Simulation summary

Ba3Sr8Ca3 [C2/m]; r2SCAN meta-GGA; product of resistivity and electron mean free path along the least favourable axis 101 ×10⁻¹⁶ Ω m²; degree of transport spin polarisation -12 %
La4SbTeSe2 [Imma, #74]; r2SCAN+rVV10; product of resistivity and electron mean free path along the least favourable axis 31.7 ×10⁻¹⁶ Ω m²